DFT results

r²SCAN+rVV10 gives CF4 on O-capped TiN(111), one full O layer on the next layer's N sites (adsorbed without dissociation, 1.08/nm²) (remark: an idealized termination) a closest-contact distance between adsorbate F and surface Ti atoms not bonded to each other of 3.64 angstrom and a maximum change in C–F bond length upon adsorption of 0.001 angstrom.